formula & case & functional & remark & result \\
\hline
gaseous FeCl2(CO)2 & name: dicarbonyldichloroiron & ωB97M-V without VV10//ωB97X-D3(BJ) & - & dipole moment μ 4.00 D \\
H_i point defect near the interface of a-ZrO$_{2}$ on a-Al$_{2}$O$_{3}$ & 0.6 Å into the amorphous Al2O3 from interface 1, bonded to 1 O at charge +1, bonded to 2 Zr at charge -1 & HISS & one site in one model; shallow levels aren't counted & stable charge state at the VBM of amorphous ZrO$_{2}$ 1 e; stable charge q with the Fermi energy at the amorphous ZrO$_{2}$ conduction-band edge -1 e \\
gas-phase reaction SiCl3(NHEt) → SiCl3(NH2) + C2H4 & - & PBE0-D3(BJ) & not checked against measurements & enthalpy of activation at 298 K (one step) 300.7 kJ mol⁻¹; Δ‡S (one step, 298 K, 1 bar) -1 J/(mol K) \\
α-GaN & magnesium–vacancy defect pair (Mg$_{\mathrm{Ga}}$–V$_{\mathrm{N}}$), charge 0, atom: N with 3 Ga at 1.91 to 1.93 Å and 1 Mg at 2.00 Å, 2.0 Å from the defect & r2SCAN meta-GGA & the vacancy's electrons may be shared out unevenly & ground-state partial charge on nitrogen from Bader analysis -1.74 e; defect-induced change in the Bader charge on nitrogen -0.13 e \\
a-SiO$_{2}$ with 4.1 OH/nm² & etch step (*O)3SiF + H2O(g) → (*O)2SiF(OH) + *OH (H2O breaking the Si-O back bond), at a site where one Si atom starts bonded to F at 1.58, O at 1.60, O at 1.61, O at 1.64 Å, 1.45 nm² cell & transition-state theory on r²SCAN+rVV10 & this method missed its lab check on barriers; a higher saddle may lie on the way; one patch of a glass that a learned potential made; one site of one small amorphous model; the reference surface relaxed to a lower form; the surface is metastable, as it has a lower form & log10 of the reaction rate per free site (s⁻¹) from the gas at 1 Torr and 25 °C -9.5; log10 of the reaction rate per free site (s⁻¹) from the gas at 1 Torr and 250 °C -4.9; log10 of the reaction rate per free site (s⁻¹) from the gas at 1 Torr and 600 °C -2.3; log10 of the unimolecular rate constant in s⁻¹ at 25 °C, adsorbed state to transition state -9.5; log10 of the unimolecular rate constant in s⁻¹ at 250 °C, adsorbed state to transition state -0.3; log10 of the unimolecular rate constant in s⁻¹ at 600 °C, adsorbed state to transition state 4.5 \\
layered hexagonal (held flat) AlN with B on 8.33% of the cation sites & clamped to the wurtzite phase's (0001) plane at +2% biaxial strain, one quasi-random Al44B4N48 cell & HSE06 on r²SCAN+rVV10 geometries & not checked against measurements & valence band offset (this phase's VBM minus the wurtzite film's, aligned on the anions) 1.01 eV; lowest unoccupied eigenvalue with the wurtzite film's set to zero (anion alignment) 0.37 eV \\
otherwise H-passivated 4H-SiC(0001) surface with bilayer-high steps & reaction SiH2(g) → SiH2* (addition to dangling bonds; the Si atom bridges the two sites) at two neighbouring atoms of a step's edge (bare C and bare C), 2.62 nm² cell & r²SCAN+rVV10 & this method missed its lab check on barriers; a lower path may exist; a spin crossing wasn't calculated; a structure isn't fully relaxed & transition-state energy relative to the separated reactants -3.67 eV \\
dissociative electron capture by As(SiH$_{3}$)$_{2}$ in the gas phase giving As(SiH$_{3}$) + SiH$_{3}$⁻ & - & CCSD(T)//ωB97X-D3(BJ) & not checked against measurements & minimum energy thermochemically required for the reaction at 0 K 1.21 eV \\
oxygen vacancy (V_O) close to the interface between amorphous Al$_{2}$O$_{3}$ and amorphous InGa$_{3}$Zn$_{2}$O$_{8}$ & 0.4 Å into the amorphous Al2O3 from interface 2, total charge +2, reaction: H in the O vacancy + H on a nearby anion → the vacancy + H2 & HSE06 hybrid DFT & one path at one site in one model; the H2 is bound to the site; an end point may not be fully relaxed; the end is hardly a minimum; more than one step, with one saddle converged; not checked against measurements & reverse reaction barrier 0.00 eV \\
rearranged form of amorphous Si3N4 with F and NH, after replacing 2.6 N per nm² by 3 F each & 1.16 nm² cell & HSE06//r²SCAN+rVV10 & a rebuilt layer, which a real surface needn't reach; one patch of a glass that a learned potential made & highest occupied energy level in the top half of the slab with respect to vacuum -7.98 eV; CBM of the slab's upper half vs. vacuum -1.78 eV \\
Hf in place of one W atom 2.2 Å below the W(110) surface & - & rev-vdW-DF2 & - & perpendicular height of hafnium measured from the outermost atoms of the clean surface -2.16 angstrom; off-centre displacement of the hafnium atom 0.00 angstrom; shortest Hf–W distance 2.76 angstrom; Bader net atomic charge Q(Hf) 1.10 e; largest shift in a host atom's position 0.08 angstrom \\
solid Nb2(C6H7P)4Cl8 (C6H7P has SMILES Pc1ccccc1) & molecular crystal, space group Pbca, 4 formula units per primitive cell & rev-vdW-DF2 & - & mass density 1.850 g/cm^3; shortest unit-cell edge 8.732 angstrom; second-shortest cell length 17.304 angstrom; max(a, b, c) 21.618 angstrom \\